Computed values

With HSE06 hybrid DFT, we obtain for a free-standing 2D crystal of WReS₃Se a density of electronic states g(E) within roughly 0.4 eV on either side of the Fermi level of 0.323 states/eV per atom.

With DFT-LDA, we obtain for a free-standing 2D crystal of vanadium telluride (V₃Te₂) (I4/mmm, tetragonal) (3 layers) a calculated VBM–CBM gap of 0.00 eV.

With r2SCAN meta-GGA, we obtain for the neutral aluminum self-interstitial (Alᵢ) in Ca-Au-Al compound CaAu₈Al₄ (C2/m, monoclinic) (26-atom cell, from the pure elements) an energy of formation of 0.52 eV.

With r2SCAN meta-GGA, we obtain for a neutral platinum-on-tellurium antisite defect (PtTe) (site 1 of 2) in Pt₄SSe₅Te₂ (P1, triclinic) (24-atom cell) a density of electronic states g(E) within roughly 0.4 eV on either side of the Fermi level of 0.219 states/eV per atom.

With LDA+U, we obtain for tantalum vanadium oxide (Ta₂VO₆) (P3̄1m, trigonal) a net magnetic moment μ of 0.33 μB/atom.

Calculations on the (100) surface plane of Cu-In compound Cu₈In (I4/mmm, tetragonal) (15.5 Å film) with DFT (PBEsol) yield an electron work function of 4.42 eV.

With DFT (PBEsol), we obtain for the (001) surface plane of neodymium phosphide (NdP₅) (P2₁/m, monoclinic) (10.4 Å film) a mean nearest-neighbor separation of 2.307 angstrom, a film thickness (nucleus to nucleus) of 10.14 angstrom and a shortest nearest-neighbor distance of 2.206 angstrom.

With HSE06 hybrid DFT, we obtain for hafnium tantalum silicide (Hf₂TaSi₂) (P4/mbm, tetragonal) a density of electronic states g(E) within roughly 0.2 eV on either side of the Fermi level of 0.271 states/eV per atom.